First-principles data

r²SCAN+rVV10 run on (100)-oriented HfF4 surface, reaction Hf* + 4 F* + DME(g) → Hf vacancy + HfF4(DME)(g) (DME = 1,2-dimethoxyethane) at a top Hf atom (originally bonded to 6 F), cell area 1.52 nm² (remark: not checked against measurements) finished: net reaction energy per atom removed = 2.13 eV
optB88-vdW on rev-vdW-DF2 geometries run on (111) face of bare silver, ordered monolayer of the phosphonic acid C18H39O3P (R-PO(OH)2 → RPO3* + H2, R = octadecyl), 3.97 molecules/nm², 2 per cell (remark: not checked against measurements; noisy by about 0.05 eV) finished: Φ_bare = 4.80 eV
optB88-vdW//rev-vdW-DF2 run on Ni(dmap)2 adsorbed on Ni/Si-terminated NiSi(111) precovered with 2.6 N(CH3)2 per nm², 1.54 nm² cell, dmap: 1-dimethylamino-2-propoxide (remark: the same calculation in rev-vdW-DF2 missed its lab check on clean surfaces; the layer rearranges into a higher form than its reference, and a lower one may exist) finished: ΔE_ads (negative for stable adsorption) = -2.93 eV
r²SCAN+rVV10 on r²SCAN geometries run on interstitial La in a bond-switching model of normal-density amorphous SiO2, net charge +3, Fermi energy at midgap, cell average over ground-state sites (remark: not checked against measurements; the glass is a bond-switching model) finished: solution energy referenced to bulk La = -0.09 eV, solution energy relative to a free La atom = -4.30 eV
r²SCAN run on amorphous InGaZnO_x (In/Ga/Zn molar ratio 10/1/1), Zn atom (bonded to 5 O; to 4 O without the defect; 3.89 Å from the defect) at an O vacancy holding two H (charge 0; as two H on metals; the missing O was bonded to 3 In and 1 Ga; nearest metals Ga at 1.8 Å, In at 2.3 Å, In at 2.4 Å, In at 2.5 Å and In at 3.6 Å) (remark: such values missed their lab check; a learned potential made the glass; includes a lasting rearrangement of the glass) finished: ⁶⁷Zn quadrupolar coupling constant C_Q = 17.8 MHz, quadrupolar asymmetry parameter η_Q = 0.78
LAK with a full core hole on r²SCAN geometries run on a-InGaZnO4 model prepared by cooling at 270 K/ps, O atom (neighbours Ga at 1.83 Å (which has 5 O), Ga at 1.89 Å (5 O), In at 2.13 Å (5 O)), quench 5, defect-free, rearranged to lower energy, 1 eV broadening, energies calibrated to expt. ZnO peak (remark: not checked against measurements; a learned potential made the glass) finished: peak absorption cross section at the oxygen K edge (1st peak out of 2) = 1.02 Mb, σ_peak (O K-edge, 2nd of 2 peaks) = 0.73 Mb
DD-PBE0 on HSE06 geometries run on monoclinic hafnium oxide (space group P21/c), substitutional indium on the hafnium site adjacent to a lithium interstitial defect, charge -1, spin 1/2, about C1 symmetry, nucleus: O with 4 Hf at 2.12 to 2.28 Å, 2.14 Å from the atom with the most spin (remark: this charge is never the stable one) finished: ¹⁷O isotropic hyperfine coupling constant = -0.72 MHz, ¹⁷O anisotropic hfi parameter (A∥ − a)/2 = -6.83 MHz, C_Q(¹⁷O) = -0.51 MHz, spin-up minus spin-down electron count in the atom's Voronoi cell = 0.085 electrons
r²SCAN run on C (space group Fd-3m), Al on C's site next to S on C's site, in its lowest form at each charge finished: transition level ε(+1/0) measured from the VBM = 3.40 eV, d(E_T − E_V)/dp, +1/0 level = 9 meV/GPa, pressure coefficient of E_C − ε(+1/0) = -4 meV/GPa